Calculated properties

Task: estimate the DFT-r2SCAN result for an O atom (bonded to 4 In; 2.99 Å from the defect) at interstitial H (charge -1; as H on metal; nearest metals In at 1.8 Å, In at 1.9 Å, Ga at 2.8 Å, In at 3.4 Å and Ga at 3.5 Å) in amorphous 2:1:1 indium-gallium-zinc oxide (remark: not checked against measurements; a learned potential made the glass; usually not the lowest form at this charge; without the cell's charged background, about 0.2 eV higher per unit of positive charge; with the core hole its sign may differ).
Answer: initial-state O 1s binding energy relative to the average for oxygen in the defect-free film -0.20 eV and ΔE_B(O 1s, initial state) with respect to the same site in the defect-free cell -0.14 eV

Q: What does DFT-r2SCAN give for interstitial gold in corundum (Al2O3) (net spin 0 μB at charge +1 and 1 μB at charge 0, in a metastable form at charge 0) (remark: one charge is never the lowest (negative U); it has rearranged away from the named sites; from an extrapolated curve; such barriers missed their lab check, and real ones can be far lower)?
A: The classical electron capture barrier at charge +1 from the configuration coordinate diagram is 0.08 eV and the Marcus barrier height for electron trapping at the defect with charge +1 is 0.11 eV.

Task: estimate the DFT-r2SCAN result for interstitial titanium in monoclinic ZrO2 (remark: the spin is unsure; a lower state may be missing).
Answer: Ti site-projected magnetic moment inside the PAW augmentation sphere, defect charge +3 0.64 μ_B, Ti site-projected magnetic moment inside the PAW augmentation sphere, defect charge +1 0.60 μ_B and Ti site-projected magnetic moment inside the PAW augmentation sphere, defect charge -1 0.38 μ_B

Q: What does PBEsol ΔSCF on r2SCAN geometries give for the phosphorus-oxygen pair (P_S–O_S) in molybdenite (MoS2) [P6_3/mmc, #194] (2H polytype, at the measured lattice, charge -1, atom: O with 3 Mo at 2.06 Å, part of the defect) (remark: such values missed their lab check)?
A: The O 1s core-level shift with respect to O_S in the 0 charge state is -0.46 eV.

Q: What does rev-vdW-DF2 give for the splitting of surface-bound SiHF3 into surface-bound SiHF2 and one fluorine adatom on the silicon/titanium-terminated (131) face of C54 TiSi2 (a-axis shortest, c-axis longest) (remark: the barrier may be too low, as DFT didn't follow the whole path)?
A: The TS F···Si distance (bond cleavage) is 2.18 Å, the TS imaginary mode frequency with a frozen slab (absolute value) is 90 cm⁻¹, the total net Bader charge of the adsorbed species in the TS geometry is -0.90 e and the zero-point energy contribution to the forward activation barrier is -0.01 eV.

Q: What does r2SCAN-D4/SMD//B3LYP-D4 give for the aqueous cleavage of the Si-N bond of Si(SiH3)(NH2)2-NHSiH3 (a cluster model of silicon-rich nitride) by HF with H3O⁺ (3 further explicit waters, etchant at 1 mol/L, its parts already together, an alternative to the lowest path found, associative path) (remark: this method missed its lab check; ωB97M-V's Si-N barriers are far below those from measured etch rates)?
A: The Gibbs free energy barrier at 25 °C (largest rise from the reactants or any preceding minimum) is 37.5 kJ/mol.

Task: estimate the DFT-PBEsol result for In3S4 [Fd-3m] (r2SCAN structure).
Answer: ballistic-limit conductance per cross-sectional area, current crossing the (001) plane 0.296 ×10¹⁵ S/m², ballistic-limit conductance per cross-sectional area, current crossing the (110) plane 0.320 ×10¹⁵ S/m² and ballistic-limit conductance per cross-sectional area, current crossing the (111) plane 0.330 ×10¹⁵ S/m²

Task: estimate the transition-state theory on r2SCAN+rVV10 result for HfCl4 adsorbed on a full inhibitor layer of acetic acid (bound by AcOH → C2H3O2* + ½ H2; 7.4 per nm²), less one molecule per cell, on clean W(110) surface (1.48 nm² cell, gas at 10 Pa) (remark: not checked against measurements; a better pose may have been missed; with estimated vibrations).
Answer: log10 of the equilibrium fractional coverage by the intact molecule at 250 °C, ignoring reactions -9.9

Q: What does DFT-HSE06 give for magnesium- and silicon-codoped wurtzite Al0.67Sc0.33N, with 4.17% and 4.17% of cation sites occupied, respectively (stress-free, one quasi-random Al28Sc16Si2Mg2N48 cell, single domain) (remark: not checked against measurements)?
A: The elastic modulus C11 is 308 GPa, the elastic modulus C12 is 145 GPa, the elastic modulus C13 is 132 GPa, the elastic modulus C33 is 205 GPa and the elastic modulus C44 is 101 GPa.

Q: What does DD-PBE0 on HSE06 geometries give for interstitial F in wurtzite GaN [P63mc] (charge 0, spin 1/2, about Cs symmetry, nucleus: Ga with 4 N at 1.96 to 1.97 Å, 2.63 Å from the atom with the most spin) (remark: this charge is never the stable one)?
A: The C_Q(⁶⁹Ga) is 4.17 MHz and the ∫(ρ↑ − ρ↓) dV over the atom's Voronoi cell is 0.000 electrons.

Q: What does r2SCAN+rVV10 give for substitutional Gd_Hf defect at the (100) 180° domain wall of Pca2_1 HfO2 (with the tetragonal pattern reversed and the polar layers in register, charge -1, defect at (0, 0, 0) of the non-polar parent's cell, one defect per 51 Å² of wall)?
A: The shortest bond length of Gd at its most favourable position at the domain wall is 2.17 Å, the q_Bader(Gd) at the most stable domain-wall site is 2.20 e, the minimum Gd bond length in the lower-energy domain is 2.17 Å and the Bader charge of Gd in its preferred domain is 2.20 e.

Task: estimate the RPBE result for substitutional gold in bcc Fe [Im-3m, #229].
Answer: local magnetic moment on the solute atom 0.2 μ_B and change in total magnetic moment due to the defect 1.5 μ_B

Task: estimate the r2SCAN+rVV10 result for the reaction Si-H + HF → Si-F + H2 of one molecule with one Si-H bond in hydrogenated amorphous silicon (a-Si:H) containing 10% hydrogen (H12Si108 supercell) (at one 1.49 Å bond picked for a low transition state, with the attacked Si bonded to H at 1.49, H at 1.49, Si at 2.30 and Si at 2.30 Å, and the leaving H to Si at 1.49 Å, the 1st of 2 such, with the molecule beside it, before it reacts) (remark: a learned potential made the glass).
Answer: Bader charge on the attacked Si atom 1.43 e, net atomic charge of the leaving H from Bader analysis -0.65 e, net Bader charge on the reacting molecule's F -0.78 e and atoms-in-molecules (AIM) net charge of the transferred hydrogen 0.73 e

Q: What does ωB97M-V/SMD//B3LYP-D4 with no outer waters give for aqueous [Bi(C2H3N3)(H2O)7]³⁺ (square antiprismatic, singlet, ligand bound by 1 ring N, protonated at ring N; ligand, in any protonation state: 1,2,4-triazole)?
A: The orbital energy of the HOMO is -10.838 eV, the energy of the lowest unoccupied molecular orbital (which may be diffuse) is 0.346 eV, the solvation free energy (continuum model) is -1697.3 kJ/mol and the dipole moment about the center of mass is 4.91 D.

Q: What does transition-state theory on rev-vdW-DF2//r2SCAN+rVV10 give for the reaction O-[C6H15Si]* + Hf(NMe2)4 → O-Hf(NMe2)3* + [C6H15Si]NMe2 (Hf(NMe2)4 = tetrakis(dimethylamido)hafnium) at a full inhibitor layer of butyl(dimethylamino)dimethylsilane (bound by SiMe2(nBu)(NMe2) + H* → SiC6H15* + C2H7N; 2.1 per nm²) on amorphous SiO2 with 4.1 OH per nm² (1.45 nm² cell, gas at 10 Pa) (remark: not checked against measurements; from a constrained structure, not a true saddle; one patch of a glass that a learned potential made; the slab has a lower form; the true top may be higher; with estimated vibrations)?
A: The log10 of the first-order rate constant for reaction of the adsorbed species, in s⁻¹, at 250 °C is -9.5.

Q: What does ωB97M-V//r2SCAN+rVV10 give for the reaction Sc(Me2amd)* + 2 F* → Sc vacancy + ScF2(Me2amd)(g) (Me2amd = N,N'-dimethylacetamidinate) at a top Sc atom (originally bonded to 5 F) on ScF3(100) at its fivefold site (1.62 nm² cell) (remark: not checked against measurements; the vacancy's form may be peculiar to r2SCAN+rVV10)?
A: The desorption energy of the volatile etch product is 5.60 eV.

Q: What does DFT-r2SCAN give for an O atom (bonded to 3 In and 1 Zn at 2.05 to 2.26 Å) in amorphous In-Ga-Zn oxide (In:Ga:Zn = 4:2:3) (defect-free, quenched sample 1) (remark: such values missed their lab check; a learned potential made the glass)?
A: The ¹⁷O quadrupolar coupling constant C_Q is -2.37 MHz and the η (EFG) is 0.25.

Q: What does HSE06 ΔSCF on r2SCAN+rVV10 geometries give for a C atom (bonded to 2 H, C and S) of intact adsorbed BuSH on bare Si(100), with buckled dimers (p(2×2)) (coverage 0.85 per nm²) (remark: not checked against measurements; less sure, as electrons probably drifted into a level that the hole pulls down)?
A: The core-level C 1s binding-energy shift (relative to C bonded to 2 H, C and S in gaseous BuSH) is -0.65 eV.

Task: estimate the scalar-relativistic CCSD(T) result for the Rb + Pd system (two neutral atoms in free space) (lowest electronic state found, relative to the separate atoms) (remark: not checked against measurements).
Answer: E_int at R = 1.6 Å 11.42 eV, E_int at R = 1.8 Å 3.678 eV, E_int at R = 2 Å 0.615 eV, E_int at R = 2.2 Å -0.543 eV and E_int at R = 2.4 Å -0.977 eV

Q: What does LAK on r2SCAN geometries give for a Zn atom (neighbours O at 1.86, 1.87 and 2.05 Å; nearest metal Ga at 2.89 Å; 2.34 Å from the defect) at an O vacancy (charge +1; the missing O was bonded to 1 In, 1 Ga and 2 Zn; nearest metals In at 1.7 Å, Ga at 2.0 Å, Zn at 2.3 Å, Zn at 2.6 Å and Ga at 3.5 Å) in a-InGaZnO4 cooled at a rate of 3 × 10¹² K/s (remark: a learned potential made the glass; this form is never the stable one in HSE06)?
A: The s-channel spin population in the atom's projector augmented-wave sphere is -0.001 electrons, the p-projected spin density integrated over the atomic PAW sphere is 0.002 electrons and the n_d↑ − n_d↓ in the atom's PAW sphere is 0.006 electrons.

Q: What does rev-vdW-DF2 give for AlMe3 adsorbed on the bare (100) surface of TaC (coverage 0.78 per nm², intact) (remark: the same calculation in r2SCAN+rVV10 missed its lab check; counts from the monomer, though the vapour can be largely dimers)?
A: The adsorption energy, defined as E(adsorbate/surface) − E(surface) − E(free adsorbate) is -1.90 eV.

Q: What does DFT-r2SCAN give for interstitial carbon in 2H-AlN (charge +4, C3v symmetry, local vibrational mode: the 2nd highest of 2, mostly of atoms other than the defect's C)?
A: The highest single-atom kinetic energy fraction of the mode among 3 N neighbors at 1.38 Å from the defect C atom is 0.33, the fraction of the mode's kinetic energy on an N atom 1.38 Å from the defect's C (2nd largest fraction among 3 such atoms) is 0.33 and the mode kinetic energy fraction on N at 1.38 Å from the defect C atom (3rd highest value among 3 such neighbors) is 0.32.

Task: estimate the r2SCAN+rVV10 result for Al(111) + 4.8 H/nm² (adsorbed on the bare surface) (0.83 nm² cell) (remark: a rebuilt layer, which a real surface needn't reach).
Answer: avg. Bader partial charge, added H on 2 Al -0.88 e and d_H-Al (avg.), added H bound to 2 Al 1.759 Å

Task: estimate the DFT-HSE06 result for a C atom (bonded to 4 C at 1.54 Å; 4.8 Å into the diamond from the interface) in a stack of SiO2 on diamond(111) (remark: one small model of the interface).
Answer: carbon partial atomic charge (IAO scheme, ground state) 0.00 e